First-principles data

We ran r²SCAN ΔSCF on r²SCAN+rVV10 geometries on a Si atom (in C3H9Si; bonded to 3 C, and to O of the surface) of the adsorbed product of the step O-H* + SiMe3Cl → O-SiMe3* + HCl on amorphous SiO2 with 4.1 OH per nm² (coverage 0.69 per nm²) (remark: its lab check passed, but had no case like this; one small patch, and a learned potential made the glass; the surface is metastable, as it has a lower form; the product may have lower forms) and found that its Si 2p3/2 core-electron binding energy (CEBE) from the adsorbate-free substrate's vacuum level on a scale anchored to one measured line is 106.60 eV, its binding energy offset of the silicon 2p3/2 photoemission peak from the substrate's own peak is -2.26 eV, its initial-state contribution to the Si 2p3/2 core-level shift relative to the substrate peak is -2.09 eV and its core-hole screening contribution to the Si 2p3/2 BE shift relative to the substrate signal is -0.17 eV. We ran RPBE ΔSCF on r²SCAN+rVV10 geometries on a Si atom (in C3H9Si; bonded to 3 C, and to Co of the surface) of reacted SiHMe3 (split into C3H9Si (on Co) and H (on Co and Si)) on clean Si-Co-Si trilayer-terminated CoSi2(111) (coverage 0.91 per nm²) (remark: its lab check passed, but had no case like this; other products may be lower) and found that its binding energy of the Si 2p3/2 photoemission line (zero at the Fermi level, calibrated using one measured line) is 99.27 eV and its binding energy offset of the silicon 2p3/2 photoemission peak from the substrate's own peak is -0.22 eV. When a surface Si atom (bonded to 4 N, and to O of the adsorbate; 1.7 Å below the adsorbate-free surface's top heavy atom) beside intact adsorbed butanal on amorphous Si3N4 with NH2 and NH surface densities of 4.3 and 4.3 nm⁻², respectively (coverage 0.86 per nm²) is calculated with HSE06 ΔSCF on r²SCAN+rVV10 geometries (remark: its lab check passed, but had no case like this; one small patch, and a learned potential made the glass; the surface is metastable, as it has a lower form; at best metastable, as a reacted form is lower), the Si 2p3/2 core-electron binding energy (CEBE) from the adsorbate-free substrate's vacuum level on a scale anchored to one measured line is 105.50 eV and the binding energy offset of the silicon 2p3/2 photoemission peak from the substrate's own peak is 0.23 eV. When a surface Si atom (bonded to 3 Si, and to O of the adsorbate; 0.5 Å below the adsorbate-free surface's top heavy atom) beside intact adsorbed W(CO)6 on p(2×2) asymmetric-dimer reconstruction of clean Si(100) (coverage 0.85 per nm²) is calculated with r²SCAN ΔSCF on r²SCAN+rVV10 geometries (remark: its lab check passed, but had no case like this; at best metastable, as a reacted form is lower), the Si 2p3/2 core-electron binding energy (CEBE) from the adsorbate-free substrate's vacuum level on a scale anchored to one measured line is 104.90 eV, the binding energy offset of the silicon 2p3/2 photoemission peak from the substrate's own peak is 0.65 eV, the initial-state contribution to the Si 2p3/2 core-level shift relative to the substrate peak is 0.55 eV and the core-hole screening contribution to the Si 2p3/2 BE shift relative to the substrate signal is 0.10 eV. We ran r²SCAN ΔSCF on r²SCAN+rVV10 geometries on a surface Si atom (bonded to 4 Ni and Si, and to O of the adsorbate; 0.1 Å above the adsorbate-free surface's top heavy atom) beside reacted SOCl2 (split into OS (on Ni and Si) and 2 × Cl (on Si)) on bare NiSi(010), in the setting Pnma, whose b is the shortest axis (coverage 0.89 per nm²) (remark: its lab check passed, but had no case like this; the thin slab distorts; the surface is metastable, as it has a lower form; other products may be lower) and found that its binding energy of the Si 2p3/2 photoemission line (zero at the Fermi level, calibrated using one measured line) is 99.73 eV, its binding energy offset of the silicon 2p3/2 photoemission peak from the substrate's own peak is 0.16 eV, its initial-state contribution to the Si 2p3/2 core-level shift relative to the substrate peak is 0.01 eV and its core-hole screening contribution to the Si 2p3/2 BE shift relative to the substrate signal is 0.15 eV.